First-principles data

B3LYP-D4/C-PCM run on second intermediate in the aqueous cleavage of the Si-C bond of SiF3-CH3 (a cluster model of a low-k organosilicate) by water, 2 further explicit waters, in pure water, associative path; at this point: adduct finished: Si–C distance to the leaving group = 1.863 Å, interatomic distance between Si and O in the new bond = 1.706 Å, angle subtended at the central atom by the added group and the leaving group = 123 deg